crystal & symmetry & method & shear modulus G [GPa] & modulus of elasticity in tension [GPa] & Poisson coefficient & crystallographic density D$_x$ [g/cc] & bulk modulus [GPa] & universal anisotropy & lab value \\
\hline
Ge$_2$IrRu & Pmc2$_1$ & r2SCAN meta-GGA & 97.1 & 252 & 0.30 & 12.2 & 202 & 0.19 & - \\
C$_3$N$_3$P$_2$Zr$_8$ & P$\bar{3}$m1 & r2SCAN meta-GGA & 142 & 349 & 0.22 & 6.45 & 211 & 0.06 & - \\
B$_2$Pd$_7$Sr$_3$ & R$\bar{3}$m & r2SCAN meta-GGA & 42.7 & 112 & 0.31 & 8.09 & 98.9 & 0.56 & - \\
Co6NiAs4 & P-6m2 & r2SCAN meta-GGA & 66.9 & 176 & 0.32 & 8.73 & 161 & 0.10 & - \\
ABW-type AlO$_4$RbSi & - & r2SCAN meta-GGA & 30.7 & 76.0 & 0.24 & 3.16 & 46.8 & 1.0 & density = 3.14 g/cm³ \\
Li$_{12}$Mo$_5$O$_{17}$ & P$\bar{1}$ & r2SCAN+U & 67.6 & 166 & 0.23 & 4.42 & 99.6 & 0.59 & - \\
ScRhCu2 & P4/mmm & r2SCAN meta-GGA & 63.5 & 167 & 0.32 & 8.19 & 151 & 0.49 & - \\
CuPd$_4$Sn & C2/m & r2SCAN meta-GGA & 31.5 & 88.7 & 0.41 & 11.1 & 162 & 13 & - \\
CsSb & P2$_1$2$_1$2$_1$ & r2SCAN+rVV10 & 5.2 & 14.0 & 0.33 & 4.57 & 14.0 & 1.2 & density = 4.58 g/cm³ (X-ray) \\
Y4CoSn8 & Pmm2 & r2SCAN meta-GGA & 38.9 & 97.6 & 0.25 & 6.98 & 65.1 & 0.30 & - \\
KHC3O2 & P21/c & r2SCAN meta-GGA & 9.8 & 25.7 & 0.31 & 2.01 & 20.4 & 1.6 & - \\
AlLa$_2$Rh$_2$ & Immm & r2SCAN meta-GGA & 19.0 & 53.3 & 0.40 & 7.60 & 89.7 & 1.5 & - \\
Cu$_4$Ga$_3$InY$_2$ & P$\bar{4}$m2 & r2SCAN meta-GGA & 40.3 & 107 & 0.32 & 7.14 & 100 & 0.14 & - \\
Ga$_5$InSr$_5$ & P$\bar{6}$m2 & r2SCAN meta-GGA & 20.4 & 51.6 & 0.26 & 4.86 & 36.3 & 0.01 & - \\
Cu$_2$Mg$_3$Zn & P4/mmm & r2SCAN meta-GGA & 35.8 & 91.7 & 0.28 & 4.63 & 69.7 & 4.0 & - \\
Cu$_3$Mo$_2$O$_9$ & P$\bar{1}$ & r2SCAN meta-GGA & 25.2 & 64.5 & 0.28 & 4.65 & 37.2 & 3.2 & - \\
Nb$_3$S$_2$ & I4/mmm & r2SCAN+rVV10 & 64.5 & 154 & 0.19 & 6.61 & 46.6 & 4.7 & - \\
C$_{28}$H$_{28}$CuN$_2$O$_8$ & P$\bar{1}$ & r2SCAN+rVV10 & 4.4 & 11.6 & 0.31 & 1.58 & 7.8 & 7.5 & - \\
O$_6$Pt$_2$Sn & C2/m & r2SCAN+rVV10 & 58.2 & 145 & 0.24 & 9.29 & 56.8 & 6.6 & - \\
BCLa & P2$_1$2$_1$2$_1$ & r2SCAN meta-GGA & 49.3 & 127 & 0.29 & 5.71 & 101 & 0.84 & - \\
Co$_4$Ga$_4$Sr$_3$ & I$\bar{4}$3m & r2SCAN meta-GGA & 37.6 & 94.4 & 0.26 & 5.90 & 64.4 & 0.02 & - \\
CK$_2$N$_2$ & C2/m & r2SCAN meta-GGA & 14.2 & 37.4 & 0.32 & 2.19 & 33.9 & 2.1 & - \\
Hf4Ru7As6 & Im-3m & r2SCAN meta-GGA & 91.3 & 240 & 0.31 & 11.7 & 212 & 0.00 & - \\
ScAg2Zn9 & R-3m & r2SCAN meta-GGA & 46.7 & 121 & 0.29 & 7.69 & 96.3 & 0.33 & - \\
Ba$_3$Ga$_4$Zn$_2$ & C2/m & r2SCAN meta-GGA & 21.5 & 54.2 & 0.26 & 5.51 & 38.0 & 0.71 & - \\
ScTiCoRu & P4mm & r2SCAN meta-GGA & 83.8 & 213 & 0.27 & 7.05 & 154 & 0.28 & - \\
Co3MnO8 & P63mc & r2SCAN+U & 90.0 & 228 & 0.26 & 5.22 & 158 & 0.12 & - \\
Zr3Co2AuAl3 & P-62m & r2SCAN meta-GGA & 83.2 & 208 & 0.25 & 7.33 & 139 & 0.41 & - \\
Ca2PdInO6 & P21/c & r2SCAN meta-GGA & 61.5 & 163 & 0.32 & 5.42 & 154 & 0.12 & - \\
Ca3Pd3Sn & Cmcm & r2SCAN meta-GGA & 19.3 & 52.2 & 0.36 & 5.69 & 59.4 & 0.42 & - \\
Co$_2$Ga$_3$Ru & P4/mmm & r2SCAN meta-GGA & 100 & 253 & 0.27 & 9.59 & 180 & 0.19 & - \\
Mg3PtAu2 & P4/mmm & r2SCAN meta-GGA & 31.1 & 84.7 & 0.36 & 10.9 & 103 & 5.7 & - \\